Calculated properties

Q: What does harmonic transition-state theory on r²SCAN+rVV10//rev-vdW-DF2 give for the splitting of AlH2(CH3)* into AlH2* and CH3* on the RuAl(100) surface with aluminum as the outermost layer (remark: the same calculation in rev-vdW-DF2 missed its lab check on barriers)?
A: The log10 of the forward rate constant in s⁻¹ (200 °C) is -2.3, the log10 of the forward rate constant in s⁻¹ (300 °C) is 0.3, the log10 of the forward rate constant in s⁻¹ (400 °C) is 2.2, the log10 of the backward rate constant in s⁻¹ (300 °C, per site at unit coverages) is 6.4 and the log10 of the reaction probability per collision from the gas (300 °C) is 0.0.

Q: What does harmonic transition-state theory on r²SCAN+rVV10//rev-vdW-DF2 give for the dissociation of adsorbed CHC into adsorbed C2 and H on Ru(10-15) (remark: the same calculation in rev-vdW-DF2 missed its lab check on barriers)?
A: The log10 of the forward rate constant in s⁻¹ (200 °C) is 7.0, the log10 of the forward rate constant in s⁻¹ (300 °C) is 8.1, the log10 of the forward rate constant in s⁻¹ (400 °C) is 8.9 and the log10 of the backward rate constant in s⁻¹ (300 °C, per site at unit coverages) is 6.0.

Q: What does harmonic transition-state theory on optB88-vdW//rev-vdW-DF2 give for the reaction TiCl4* + SiH3* → TiCl3* + SiH3Cl* on Si-terminated C54-TiSi2(111) (remark: the same calculation in rev-vdW-DF2 missed its lab check on barriers; further bonds break past the saddle)?
A: The log10 of the forward rate constant in s⁻¹ (200 °C, per site at unit coverages) is 7.6, the log10 of the forward rate constant in s⁻¹ (300 °C, per site at unit coverages) is 8.3 and the log10 of the forward rate constant in s⁻¹ (400 °C, per site at unit coverages) is 8.8.

Task: estimate the harmonic transition-state theory on rev-vdW-DF2 result for the surface reaction Si(CH3)3(OH)_ads → Si(CH3)3_ads + OH_ads over Mo(110) (remark: this method missed its lab check on barriers).
Answer: log10 of the forward rate constant in s⁻¹ (200 °C) 5.9, log10 of the forward rate constant in s⁻¹ (300 °C) 6.7, log10 of the forward rate constant in s⁻¹ (400 °C) 7.3, log10 of the backward rate constant in s⁻¹ (300 °C, per site at unit coverages) 1.5 and log10 of the reaction probability per collision from the gas (300 °C) -1.5

Task: estimate the harmonic transition-state theory on RPBE//rev-vdW-DF2 result for the reaction AlH2I* → AlHI* + H* on Al/Rh-terminated RhAl(110) (remark: a bond is so stretched that an adsorbate may be little more than its pieces).
Answer: log10 of the forward rate constant in s⁻¹ (200 °C) 12.9, log10 of the forward rate constant in s⁻¹ (300 °C) 12.9, log10 of the forward rate constant in s⁻¹ (400 °C) 12.9 and log10 of the backward rate constant in s⁻¹ (300 °C, per site at unit coverages) 11.8

Task: estimate the harmonic transition-state theory on rev-vdW-DF2 result for the reaction Ti(N(CH3)2)2(NH2)* + H* → Ti(N(CH3)2)(NH2)* + HN(CH3)2* on N/Ti-terminated TiN(100) (remark: this method missed its lab check on barriers; the saddle is only one stage's, and another may be higher; DFT didn't follow the whole path).
Answer: log10 of the forward rate constant in s⁻¹ (200 °C, per site at unit coverages) -1.0, log10 of the forward rate constant in s⁻¹ (300 °C, per site at unit coverages) 1.5, log10 of the forward rate constant in s⁻¹ (400 °C, per site at unit coverages) 3.2 and log10 of the backward rate constant in s⁻¹ (300 °C, per site at unit coverages) 4.8

Task: estimate the harmonic transition-state theory on RPBE//rev-vdW-DF2 result for the reaction RhCl(CO)2* + H* → Rh(CO)2* + HCl* on Rh(111) precovered with 11.9 H per nm² (1.01 nm² cell) (remark: no saddle was found on the path; may be too fast, as any rise to the separated fragments isn't counted).
Answer: log10 of the forward rate constant in s⁻¹ (200 °C, per site at unit coverages) 6.8, log10 of the forward rate constant in s⁻¹ (300 °C, per site at unit coverages) 8.5 and log10 of the forward rate constant in s⁻¹ (400 °C, per site at unit coverages) 9.7

Task: estimate the harmonic transition-state theory on rev-vdW-DF2 result for splitting of SiCl(CH3)2* into co-products SiClCH3* and CH3* on the (0001) face of cobalt (remark: this method missed its lab check on barriers).
Answer: log10 of the forward rate constant in s⁻¹ (200 °C) 7.0, log10 of the forward rate constant in s⁻¹ (300 °C) 7.9, log10 of the forward rate constant in s⁻¹ (400 °C) 8.5 and log10 of the backward rate constant in s⁻¹ (300 °C, per site at unit coverages) 6.9

Task: estimate the harmonic transition-state theory on r²SCAN+rVV10//rev-vdW-DF2 result for the reaction Co(iPr-dad)2* → Co(CH3CH(CH3)NCHCNCH(CH3)CH3)(iPr-dad)* + H* on Si-terminated CoSi2(111) (iPr-dad: 1,4-diisopropyl-1,4-diazabutadiene) (remark: the same calculation in rev-vdW-DF2 missed its lab check on barriers).
Answer: log10 of the forward rate constant in s⁻¹ (200 °C) 5.4, log10 of the forward rate constant in s⁻¹ (300 °C) 6.7, log10 of the forward rate constant in s⁻¹ (400 °C) 7.6 and log10 of the reaction probability per collision from the gas (300 °C) -1.7

Q: What does harmonic transition-state theory on optB88-vdW//rev-vdW-DF2 give for *SiHF3 → *SiHF2 + *F on TaSi2(10-12) (Si-terminated) (remark: the same calculation in rev-vdW-DF2 missed its lab check on barriers; a lower path, on which other bonds change too, may exist)?
A: The log10 of the forward rate constant in s⁻¹ (200 °C) is 2.7, the log10 of the forward rate constant in s⁻¹ (300 °C) is 4.2, the log10 of the forward rate constant in s⁻¹ (400 °C) is 5.3, the log10 of the backward rate constant in s⁻¹ (300 °C, per site at unit coverages) is 4.8 and the log10 of the reaction probability per collision from the gas (300 °C) is -8.5.

Task: estimate the harmonic transition-state theory on RPBE//rev-vdW-DF2 result for IrH* + * → Ir* + H* on Ir(111), with * a surface site.
Answer: log10 of the forward rate constant in s⁻¹ (200 °C) 8.5, log10 of the forward rate constant in s⁻¹ (300 °C) 9.3, log10 of the forward rate constant in s⁻¹ (400 °C) 9.9 and log10 of the backward rate constant in s⁻¹ (300 °C, per site at unit coverages) 10.6

Task: estimate the harmonic transition-state theory on optB88-vdW//rev-vdW-DF2 result for the TiI4* + AlH2* → AlH2I* + TiI3* step on the (110) surface of Al3Ti with Al termination (remark: the same calculation in rev-vdW-DF2 missed its lab check on barriers).
Answer: log10 of the forward rate constant in s⁻¹ (200 °C, per site at unit coverages) 10.0, log10 of the forward rate constant in s⁻¹ (300 °C, per site at unit coverages) 10.5, log10 of the forward rate constant in s⁻¹ (400 °C, per site at unit coverages) 10.9 and log10 of the backward rate constant in s⁻¹ (300 °C, per site at unit coverages) 8.4